DFT results

Task: estimate the r2SCAN meta-GGA result for ScRuAl in Cmcm.
Answer: net magnetization 0.16 μ_B/atom